Simulation summary

r2SCAN+rVV10 shifted to the HSE06 gap run on CuC10N4H4S4Cl2 (P-1) finished: principal refractive index at 589 nm (21° from a) = 1.71, principal refractive index at 589 nm (49° from b) = 2.14, principal refractive index at 589 nm (43° from b) = 3.00